Computed values

- decomposition of surface-bound cyclo[CH(SiH)CHCHCHCH] to surface cyclopentadienyl and surface SiH on TaSi₂(101̄2) terminated by Si: RPBE//rev-vdW-DF2 forward activation barrier from the adsorbed reactant 0.54 eV
- rocksalt ZrN, Ir substitutional on Zr (Ir_Zr): DFT-r2SCAN (remark: not checked against measurements) V_rel -2.9 Å3, dE_f/dε for biaxial strain in the (001) plane, tension positive 75 meV/%, strain derivative of the defect formation energy under uniaxial tension along [100] 31 meV/%
- gaseous Zr(OiPr)2, name: diisopropoxozirconium: ωB97M-V//ωB97X-D3(BJ) (remark: a ground state's spin is unsure; spin-contaminated) Zr 5s character of the orbital vacated on vertical ionization 56 %, Zr 4d character of the orbital vacated on vertical ionization 38 %, share of the vertical-ionization hole orbital not accounted for by the isolated atoms' occupied shells 5 %, hole-orbital RMS radius (vertical ionisation) 1.8 Å
- gas-phase reaction Cu(acac)(py) → Cu(acac) + pyridine, acac: acetylacetonato, py: pyridine: PBE0-D3(BJ) interatomic distance from copper to the nitrogen atom of the leaving ligand in the reactant 1.891 Å, Wiberg-Mayer bond order to the leaving group (total) 0.35, inverse compliance constant of the breaking bond 168 N/m, q_Bader(leaving ligand) in the reactant 0.10 e, electronic dissociation energy to unrelaxed fragments 170 kJ/mol
- Si-terminated NiSi₂(111) slab with Mg substituted at one Si site 1.4 Å below the surface: rev-vdW-DF2 (remark: this method missed its lab check on pure metals) ΔE_sub (Mg from Mg(s), Si to Si(s)) 0.22 eV, energy of the impurity at this site relative to the same kind of site 4.6 Å deep (negative means more stable here) 0.60 eV
- bare TiN(100), C atom (in C9H24HfN3; bonded to 2 H, N and C; one of 3 alike) of the adsorbed product of the step Hf(NEtMe)4 → Hf(NEtMe)3* + NEtMe*, coverage 0.86 per nm²: r²SCAN on r²SCAN+rVV10 geometries (remark: the product may have lower forms) Bader effective charge of carbon in the ground state 0.41 e, initial-state C 1s CLS range over like atoms (max − min) 0.46 eV
- reaction Mo(cyclo[CCHCHCHCHCH])(C6H6)* → Mo(C6H6)* + cyclo[CCHCHCHCHCH]* on Si-terminated tetragonal MoSi2(112): r²SCAN+rVV10//rev-vdW-DF2 (remark: the same calculation in rev-vdW-DF2 missed its lab check; the path may rise further; only an estimate, as no saddle converged) forward activation barrier from the adsorbed reactant 0.77 eV
- gaseous Mo(CO)2(CNMe), name: dicarbonyl(methyl isocyanide)molybdenum: ωB97M-V//ωB97X-D3(BJ) Mo 4d character of the orbital vacated on vertical ionization 71 %, N 2p character of the orbital vacated on vertical ionization 10 %, O 2p character of the orbital vacated on vertical ionization 9 %, C 2p character of the orbital vacated on vertical ionization 8 %, hole-orbital RMS radius (vertical ionisation) 1.8 Å
- amorphous HfO2 with 6.7 F per nm², reaction Hf(acac)* + F* + Hacac(g) → Hf(acac)2* + HF(g) at a top Hf atom (originally bonded to 5 F and 1 O), 1.19 nm² cell: r²SCAN+rVV10 (remark: not checked against measurements; a state may be metastable; crowded by its periodic images; one patch of a glass that a learned potential made; the surface is metastable, as it has a lower form) reaction energy of ligand uptake -0.12 eV
- amorphous InGaZnO₄, Zn atom (bonded to 4 O; 3.83 Å from the defect) (the lower in shift of 2 such) at an O vacancy holding two H (charge +2; as one H on metal and a hydroxyl; the missing O was bonded to 3 In and 1 Ga; nearest metals In at 2.1 Å, In at 2.2 Å, Ga at 2.3 Å, In at 2.4 Å and Ga at 3.4 Å): DFT-r2SCAN (remark: not checked against measurements; a learned potential made the glass; without the cell's charged background, about 0.2 eV higher per unit of positive charge; with the core hole its sign may differ) initial-state zinc 1s core-electron binding energy minus its mean value in the film without defects 0.14 eV, Zn 1s binding energy shift in the initial-state approximation, relative to the same atom without the defect 0.04 eV
- 4H-SiC [P6₃mc], Cl substitutional on C (Cl_C), on the hexagonal site of C, net spin 1 μB at charge 0 and 0 μB at charge -1: HISS (remark: this method missed its lab check) (-/0) thermodynamic transition level above the valence band edge 3.21 eV, (-/0) thermodynamic transition level below the conduction band edge 0.47 eV
- alpha-Al₂O₃ [R3̄c], Ru interstitial (Ruᵢ), net spin 1 μB at charge -1 and 0 μB at charge -2: DD-r²SCAN (remark: one charge is never the lowest (negative U)) mass-weighted structural difference ΔQ = (Σ m_i ΔR_i²)^½ between charge states -1 and -2 4.28 amu^½ Å, ΔR_max between charge states -1 and -2 0.38 Å
- bare Ru(0001), inhibitor layer of butanal (bound by butanal → C4H7O* + ½ H2), 1.57 nm² cell: optB88-vdW//r²SCAN+rVV10 (remark: r2SCAN+rVV10 missed its lab check on layers' densities and losses) saturation coverage θ_sat (filled until no sites remain or further molecules gain over 1.3 eV less than the first) 4.4 molecules per nm²
- atomic H/TiC(100), clean surface, coverage 0.82 per nm²: RPBE shortest bond from adsorbate H to surface C 1.13 Å
- Al₂La [Fd3̄m], native Al interstitial (Alᵢ): RPBE + dilute-defect thermodynamics (remark: not checked against measurements) effective energy of formation of the defect at low temperature, stoichiometric crystal 3.01 eV
- LiMgPdSb [F4̄3m], r2SCAN structure: r²SCAN+SOC (remark: the lattice has imaginary phonons at 295 K in one or more functionals) v_F (Fermi-surface average) 5.54 ×10⁵ m/s
- CH3NC(CH3)NCH adsorbed on Al/Co-terminated CoAl(110): r²SCAN+rVV10//rev-vdW-DF2 (remark: the same calculation in rev-vdW-DF2 missed its lab check; the slab's lower magnetic state isn't used) energy of formation from CH₄(g), NH₃(g) and H₂(g) 3.96 eV
- hydroxylated monoclinic ZrO2(-111), with 4.5 bridging OH per nm², Si atom (in C4H12NSi; bonded to 2 H and N, and to O of the surface) of the adsorbed product of the step O-H* + SiH2(NEt2)2 → O-SiH2(NEt2)* + HNEt2, coverage 0.75 per nm²: r²SCAN ΔSCF on r²SCAN+rVV10 geometries (remark: its lab check passed, but had no case like this; the product may have lower forms) silicon 2p3/2 ionisation energy referred to the adsorbate-free surface's vacuum level after calibration against a single measured line 106.11 eV
- CaGaN [P4/nmm], r2SCAN structure: PBEsol + Boltzmann transport with a constant mean free path (remark: the same calculation in r2SCAN missed its lab check; so anisotropic that a polycrystal's value can lie far from the mean) 295 K ordinary Hall coeff. (low field, B along a, − for electrons, + for holes) -9.18 ×10⁻¹⁰ m³/C, ordinary Hall coefficient R_0 in the low-field limit (T = 295 K, H ∥ c, negative for electrons) -1.06 ×10⁻¹⁰ m³/C, direction-averaged ordinary low-field Hall coefficient R_H at 295 K (negative for electrons) -6.47 ×10⁻¹⁰ m³/C
- the product complex of the gas-phase ligand exchange Ir(acac)(CO)2 + AlCl3 → IrCl(CO)2 + Al(acac)Cl2, singlet; acac: acetylacetonate: ωB97X-D3(BJ) entropy change from the isolated reactants at 298 K and 1 bar -162.8 J/(mol K), Ir–Cl bond length (additional bond between the reactants) 2.38 Å, Ir-Cl MBO (additional reactant–reactant bond) 0.49, sum of Hirshfeld charges on the atoms of the first reactant 0.06 e
- gas-phase dissociative ionization e⁻ + SiH2(nBu) → SiH(nBu)⁺ + H + 2 e⁻: PBE0-D3(BJ)//ωB97X-D3(BJ) (remark: not checked against measurements) reaction threshold energy from thermochemistry at 0 K 10.20 eV
- Cu substitution for Co at the Σ11 (113)[11̄0] symmetric tilt GB in fluorite CoSi₂, one solute atom per 0.94 nm²: DFT-r2SCAN (remark: not checked against measurements; the host has moments that may be an artifact; the fracture surfaces are metastable) effect of solute on work of separation, per solute atom, Rice-Wang (positive = cohesion-enhancing, negative = embrittling), ground-state solute site on either fracture surface -0.99 eV, solute-induced change in work of separation, with the solute at its most stable site on either fracture surface -0.17 J/m², surface segregation energy from a substitutional site in bulk CoSi₂, solute at its most stable site on either fracture surface (negative if bound) -1.01 eV
- first-order saddle point along the gas-phase abstraction path from SiH(CH₃)₃ + OH to Si(CH₃)₃ + H₂O, doublet path: ωB97X-D3(BJ) length of the breaking Si–H bond 1.50 Å, MBO of the breaking Si–H bond 0.91, length of the developing oxygen–hydrogen bond 2.56 Å, MBO of the forming O–H bond 0.00
- reaction SiCl(OH)(g) + e⁻ → SiCl⁺(g) + OH⁻(g) + e⁻: B2GP-PLYP-D3(BJ)//ωB97X-D3(BJ) (remark: not checked against measurements) reaction threshold energy from thermochemistry at 0 K 10.80 eV
- InMe3 adsorbed on amorphous SiO2 with 2.1 OSiMe3 and 2.1 OH per nm², coverage 0.69 per nm², intact: r²SCAN+rVV10 (remark: distant slab atoms move, so it may depend on the cell's size; one small patch, and a learned potential made the glass; the surface is metastable, as it has a lower form) shortest bond from adsorbate In to surface O 2.44 Å, largest Δr(In–C) upon adsorption 0.015 Å
- Zr3Al2 [P42/mnm], r2SCAN structure: r²SCAN+SOC + Boltzmann transport with a constant relaxation time (remark: the same calculation in r2SCAN missed its lab check on Hall coefficients for a constant mean free path; so anisotropic that a polycrystal's value can lie far from the mean) 295 K ordinary Hall coeff. (low field, B along a, − for electrons, + for holes) 1.25 ×10⁻¹⁰ m³/C, ordinary Hall coefficient R_0 in the low-field limit (T = 295 K, H ∥ c, negative for electrons) 5.38 ×10⁻¹⁰ m³/C, direction-averaged ordinary low-field Hall coefficient R_H at 295 K (negative for electrons) 2.62 ×10⁻¹⁰ m³/C
- isolated neutral Sr–Xe atom pair, lowest electronic state found, relative to the separate atoms: scalar-relativistic r²SCAN (remark: not checked against measurements) interaction energy at a separation of 0.8 Å 624.3 eV, interaction energy at a separation of 0.9 Å 402.0 eV, interaction energy at a separation of 1 Å 272.1 eV, interaction energy at a separation of 1.1 Å 190.4 eV, interaction energy at a separation of 1.2 Å 135.3 eV, interaction energy at a separation of 1.3 Å 97.14 eV
- single-layer MoS₂ stacked on polar single-layer CuGaP₂Se₆, 2×2 on 1×1 cells, the polar layer strained to fit, the polar layer's dipole away from MoS2, which lies on its side without the Cu: r²SCAN+rVV10 (remark: not checked against measurements) valence band maximum relative to the vacuum above (at Γ in the supercell's folded zone) -6.045 eV, fraction of the VBM state localized on layer 1 from the bottom 100 %, fraction of the VBM state localized on layer 2 from the bottom 0.00 %, E_CBM at the supercell Γ point with the upper vacuum level set to zero -4.793 eV, CBM weight on layer 1 from the bottom 97 %, CBM weight on layer 2 from the bottom 3 %
- Si(100)-(2×1), with one Br on each dimer atom, etch step (*Si)2(*SiBr)SiBr + HCl(g) → (*Si)2SiBrCl + *SiHBr (HCl breaking the Si-Si dimer bond), 1.18 nm² cell: HSE06-D3(BJ)//r²SCAN+rVV10 (remark: not checked against measurements) energy change on adsorption of the intact reactant (negative if bound) -0.21 eV, energy of reaction (infinitely separated reactants to product) 0.40 eV
- C₅HF₆O₂⁻ in aqueous solution, singlet; ligand, in any protonation state: hexafluoroacetylacetonate: ωB97M-V/SMD//B3LYP-D4 with no outer waters highest occupied MO energy -8.718 eV, LUMO eigenvalue (state may have diffuse character) 0.540 eV, continuum-model energy of solvation -195.6 kJ/mol, dipole moment (origin at the center of mass) 7.58 D
- amorphous WO₃ slab with a surface OH density of 4.1 per nm², modeling the native oxide on tungsten, inhibitor layer of ethanol (bound by EtOH + OH* → C2H5O* + H2O), 1.46 nm² cell: HSE06-D3(BJ)//r²SCAN+rVV10 (remark: r2SCAN+rVV10 missed its lab check on layers' densities and losses; one patch of a glass that a learned potential made; this layer may not form) ΔE_rxn per added molecule, 0 → 0.7 nm⁻² -0.38 eV, ΔE_rxn per added molecule, 0.7 → 1.4 nm⁻² -0.47 eV, ΔE_rxn per added molecule, 1.4 → 2 nm⁻² -0.22 eV, ΔE_rxn per added molecule, 2 → 2.7 nm⁻² -0.14 eV
- Ir [Fm3̄m], free-standing (111) nanofilm (thickness 0.67 nm), 3 atomic layers, with 7.8 O atoms/nm² adsorbed in an ordered layer on the top face, 300 K, current along [1-21]: PBEsol on rescaled r²SCAN geometries (remark: not checked against measurements; functionals differ widely on its moments) ballistic Landauer conductance per unit width at μ − E_F = -0.2 eV 13.1 G₀/nm, ballistic Landauer conductance per unit width at μ − E_F = -0.1 eV 13.1 G₀/nm, ballistic Landauer conductance per unit width at μ − E_F = +0.1 eV 14.5 G₀/nm, ballistic Landauer conductance per unit width at μ − E_F = +0.2 eV 12.1 G₀/nm